First-principles data

r2SCAN with HSE06 band edges gives a niobium substitutional on hafnium in barium hafnium oxide (Ba2Hf3O8) (space group C2/m) (4h site at (0, 0.26, 0.5)) a FWHM at 300 K of the luminescence from hole capture by a centre of charge 0 of 0.73 eV. r2SCAN with HSE06 band edges predicts that a vanadium substitutional on calcium in α-calcium fluoride has a FWHM at 300 K of the luminescence from hole capture by a centre of charge 0 of 0.84 eV. DFT (r2SCAN) gives MoMnGa intermetallic (space group I4mm) a Θ_CW of 587 K. DFT (r2SCAN) predicts that NiAuZn intermetallic (space group P21/m) has a modulus of the gold nuclear quadrupole coupling e²Qq/h of 117 MHz and a position of the highest-frequency peak in the gold NQR spectrum of 60.2 MHz. r2SCAN+SOC gives manganese carbonate (space group Pnma) a MAE per unit volume of 0.038 MJ/m³ and an anisotropy energy E_ani of 0.013 meV per magnetic atom. DFT (r2SCAN) predicts that sodium bismuth fluoride (Na2BiF6) (space group P42/mnm) has a conduction-band effective mass of 6.40 m₀. r2SCAN+SOC gives Mn2Ge (space group P63/mmc) a MAE per unit volume of 0.67 MJ/m³. DFT (r2SCAN) gives gold-197 Mössbauer spectra of rubidium cobalt gold oxide (Rb2CoAuO4) (space group Amm2) an Au quadrupole splitting of -2.55 mm/s, a zz component of the Au electric-field-gradient tensor in its principal axis system of -21.6 ×10²¹ V/m² and an EFG asymmetry parameter η at the Au site of 0.86. r2SCAN+SOC predicts that scandium(III) sulfide (space group C2/c) has a thermoelectric power of the undoped crystal at 600 K with density-of-states scattering of -309 μV K⁻¹. HSE06+SOC predicts that free holes in rubidium hexafluorobismuthate (space group R-3) (remark: The holes are so heavy that they may hop rather than move in bands, which the calculation assumes) has a maximum power factor per unit relaxation time (PF/τ) at 300 K of 11 ×10¹⁰ W/(m K² s), a maximum power factor per unit relaxation time (PF/τ) at 600 K of 11 ×10¹⁰ W/(m K² s) and a maximum power factor per unit relaxation time (PF/τ) at 900 K of 11 ×10¹⁰ W/(m K² s). HSE06+SOC gives BaAg2SnTeS3 (space group P1) a thermoelectric power of the undoped crystal at 600 K with density-of-states scattering of -427 μV K⁻¹. DFT (r2SCAN) gives palladium gold germanide (PdAu2Ge4) (space group P2/m) an EFG asymmetry parameter η at the Pd site of 0.02, a zz component of the Au electric-field-gradient tensor in its principal axis system of 10.2 ×10²¹ V/m² and an EFG asymmetry parameter η at the Au site of 0.88. DD-RSH-CAM gives S vacancy in RuSbS (space group P21/c) a (−/2−) CTL above the VBM of 0.62 eV and a (−/2−) CTL below the CBM of 0.68 eV. DFT (r2SCAN) predicts that La2Pt2Al (space group C2/c) has a zz component of the Pt electric-field-gradient tensor in its principal axis system of 39.2 ×10²¹ V/m² and an EFG asymmetry parameter η at the Pt site of 0.13. DFT (r2SCAN) gives V6Zn7 intermetallic (space group R-3m) a ΔE_hull of 43 meV/atom. r2SCAN with HSE06 band edges predicts that Cl on O's site in SrIn2O4 (space group Pnma) (site 4c at 0.48 0.25 0.28, in the growth that favours it most) (remark: further charges may be stable) has a formation energy in the +1 charge state with the Fermi level at the valence band maximum of -0.74 eV. DFT (r2SCAN) predicts that niobium iridium boride (Nb2IrB2) (space group Immm) has a modulus of the iridium nuclear quadrupole coupling e²Qq/h of 193 MHz, a position of the highest-frequency peak in the iridium NQR spectrum of 97.8 MHz and an EFG asymmetry parameter η at the B site of 0.32. DFT (r2SCAN) gives the 193Ir Mössbauer spectrum of Zr3IrN (space group Cmcm) an Ir quadrupole splitting of 5.84 mm/s, a zz component of the Ir electric-field-gradient tensor in its principal axis system of 35.7 ×10²¹ V/m² and an EFG asymmetry parameter η at the Ir site of 0.62. r2SCAN+SOC predicts that silver manganese telluride (AgMnTe2) (space group P21/m) has an orbital magnetic moment of silver with spins along [1 0 0.71] of 0.001 μ_B, an orbital magnetic moment of manganese with spins along [1 0 0.71] of 0.048 μ_B, an orbital magnetic moment of silver with spins along [−0.62 0 1] of -0.003 μ_B and an orbital magnetic moment of manganese with spins along [−0.62 0 1] of 0.036 μ_B. r2SCAN+SOC predicts that Mn4AuGeC2 (space group P-6m2) has a MAE per unit volume of 0.21 MJ/m³ and an anisotropy energy E_ani of 0.030 meV per magnetic atom. DFT (r2SCAN) predicts that lithium tantalum oxide (Li2Ta4O11) (space group R-3c) has a valence-band Fröhlich constant of 4.20, a polaron binding energy for holes of 351 meV and a polaron-renormalized hole effective mass of 11 m₀. r2SCAN+SOC predicts that holes in Cs2Hg3Sn2S8 (space group P-1) has a maximum power factor per unit relaxation time (PF/τ) at 600 K of 18 ×10¹⁰ W/(m K² s) and a maximum power factor per unit relaxation time (PF/τ) at 900 K of 23 ×10¹⁰ W/(m K² s). r2SCAN+SOC gives Cr3Co5 intermetallic (space group Cmmm) a MAE per unit volume of 0.49 MJ/m³, an anisotropy energy E_ani of 0.036 meV per magnetic atom, a μ₀H_K of 2.1 T, a magnetic hardness parameter κ of 1.34 and a theoretical limit of the magnetic energy product (BH)_max of 69 kJ/m³. r2SCAN+U gives a random solid solution of Cu0.375Ni0.625WO4 (space group P2/c) a mixing energy of 7.5 meV/atom, an interaction parameter Ω of 0.193 eV per shared site and a net spin magnetic moment per atom of 0.00 μ_B/atom. HSE06+SOC predicts that GaSb/InAs0.6875Sb0.3125 on InAs(001) has a conduction band offset (InAs0.6875Sb0.3125 relative to GaSb) of -0.752 eV and a calculated energy gap of InAs0.6875Sb0.3125 of 0.099 eV. DFT (r2SCAN) gives zinc iridium tantalum oxide (ZnIrTaO6) (space group P42nm) a calculated E_gap with SO coupling of 0.36 eV. r2SCAN with HSE06 band edges gives a niobium substitutional on zirconium in lakargiite (calcium zirconate) (remark: further charges may be stable) a (+/0) CTL above the VBM of 4.61 eV, a (+/0) CTL below the CBM of 1.03 eV, a (0/−) CTL above the VBM of 4.92 eV, a (0/−) CTL below the CBM of 0.72 eV, a (−/2−) CTL above the VBM of 5.38 eV and a (−/2−) CTL below the CBM of 0.26 eV. DFT (r2SCAN) gives YScZr intermetallic (space group C2/m) a zz component of the Y electric-field-gradient tensor in its principal axis system of -5.37 ×10²¹ V/m², an EFG asymmetry parameter η at the Y site of 0.18, a zz component of the Sc electric-field-gradient tensor in its principal axis system of 0.53 ×10²¹ V/m², an EFG asymmetry parameter η at the Sc site of 0.81, a modulus of the scandium nuclear quadrupole coupling e²Qq/h of 2.81 MHz and a position of the highest-frequency peak in the scandium NQR spectrum of 0.560 MHz. r2SCAN with HSE06 band edges predicts that a gadolinium substitutional on magnesium in magnesium silicide (space group Fm-3m) (at the defect's most favorable μ limit) (remark: further charges may be stable) has a formation energy in the +1 charge state with the Fermi level at the valence band maximum of 0.62 eV and a formation energy in the 0 charge state with the Fermi level at the valence band maximum of 1.17 eV. DFT (r2SCAN) gives metavariscite-type InPO4·2H2O (T = 300 K) a grain-interior phonon thermal conductivity parallel to b at 100 nm grain size of 1.8 W m-1 K-1. r2SCAN+rVV10 with HSE06 band edges gives a P21/m HfSe3(101)/Pbca ZnAs(010) heterostructure a valence band offset (HfSe3 relative to ZnAs) of 0.16 eV and a conduction band offset (HfSe3 relative to ZnAs) of 0.06 eV. r2SCAN with HSE06 band edges gives interstitial manganese in silver permanganate (space group P21/c) a (+/0) CTL below the CBM of 0.47 eV.